Calculated properties

When monoclinic zirconia (at 3 GPa) is calculated with TASK (remark: doubtful), the harmonic average of the effective mass of holes over crystal directions is 2.366 mₑ.
When layered lithium cobalt oxide [R-3m] (-3% biaxial strain in the (10-10) plane, other dimensions held) is calculated with PBEsol (remark: doubtful), the harmonic average of the effective mass of holes over crystal directions is 3.557 mₑ and the mean in-plane stress σ∥ (positive = tensile) is -12.96 GPa.
We ran PBEsol+D3(BJ) on lithium antimonide [Fm-3m] (+5.4% shear strain between [001] and [110]) and found that its harmonic average of the effective mass of holes over crystal directions is 0.276 mₑ, its E_strained − E_unstrained is 8.762 meV per atom and its shear stress is 3.255 GPa.
We ran r2SCAN on LaScInN3 [I4mm] and found that its harmonic average of the effective mass of holes over crystal directions is 0.477 mₑ.
We ran PBE on KLi3I4 [Pm-3m] and found that its harmonic average of the effective mass of holes over crystal directions is 0.799 mₑ, its G_Hill is 8.86 GPa, its Young's modulus E in the Hill approximation is 22.36 GPa, its frequency of the highest optical mode at Γ in the computed cell is 182.6 1/cm, its ν_VRH is 0.262 and its polycrystalline P-wave velocity is 2.788 km s⁻¹.
When zinc blende aluminum arsenide is calculated with PBE, the harmonic average of the effective mass of holes over crystal directions is 0.222 mₑ.
We ran revPBE on rock salt strontium selenide [Fm-3m] (-1.6% uniaxial strain along [110]) and found that its harmonic average of the effective mass of holes over crystal directions is 0.452 mₑ, its E_strained − E_unstrained is 1.577 meV per atom and its tension-positive uniaxial stress is -0.944 GPa.
We ran r2SCAN on rock-salt LiCl [Fm-3m] (at 6 GPa) and found that its harmonic average of the effective mass of holes over crystal directions is 1.158 mₑ.
When GaBPSb [P3m1] (+1% biaxial strain in the (0001) plane) is calculated with GLLB-SC, the harmonic average of the effective mass of holes over crystal directions is 0.234 mₑ.
We ran GLLB-SC on rock-salt CsF [Fm-3m] and found that its harmonic average of the effective mass of holes over crystal directions is 2.653 mₑ.
We ran PBE on 3C-silicon carbide [F-43m] (+3% biaxial strain in the (110) plane, other dimensions held) and found that its harmonic average of the effective mass of holes over crystal directions is 0.482 mₑ, its E_strained − E_unstrained is 29.96 meV per atom and its mean in-plane stress σ∥ (positive = tensile) is 15.00 GPa. In experiments on unstrained SiC (3C, F-43m), the hole mass is 0.45 m_e.
We ran PBE on SnSi5 [I-4m2] and found that its harmonic average of the effective mass of holes over crystal directions is 0.180 mₑ, its G_Hill is 50.62 GPa, its Young's modulus E in the Hill approximation is 124.2 GPa, its elastic stiffness constant C11 is 149.8 GPa and its elastic stiffness constant C12 is 28.37 GPa.
When delafossite copper gallium oxide is calculated with PBEsol (remark: doubtful), the harmonic average of the effective mass of holes over crystal directions is 1.563 mₑ.
When InAl2N3 [P3m1] is calculated with LDA (VWN) (remark: doubtful), the harmonic average of the effective mass of holes over crystal directions is 0.558 mₑ.
When antifluorite sodium selenide (at 3 GPa) is calculated with PBEsol+SOC, the harmonic average of the effective mass of holes over crystal directions is 0.709 mₑ.
We ran revPBE on zinc blende copper(I) bromide and found that its harmonic average of the effective mass of holes over crystal directions is 0.501 mₑ. Experiment gives CuBr (F-43m) a hole mass of 1.4 m_e (weighted average).